Calculated properties

Within ωB97M-V//r2SCAN+rVV10, the reaction Al(CF3COO)* + 2 F* → Al vacancy + AlF2(CF3COO)(g) at a top Al atom (originally bonded to 5 F) on α-AlF3(01-12), five-coordinated site (periodic surface cell, 1.92 nm² in area) (remark: not checked against measurements) is found to have an etch product desorption energy of 6.33 eV. Within rev-vdW-DF2//r2SCAN+rVV10, the reaction Zr(CH3COO)2* + 2 F* → Zr vacancy + ZrF2(CH3COO)2(g) at a top Zr atom (originally bonded to 6 F; already out on the surface, 6.4 Å from its lattice site) on m-ZrO2(-111) fluorinated to 18.0 F per nm² (rebuilt surface geometry, in-plane cell area 1.33 nm²) (remark: not checked against measurements; the surface has many rebuilt forms, and lower ones may exist; the surface is metastable, as it has a lower form) is found to have an etch product desorption energy of 2.94 eV.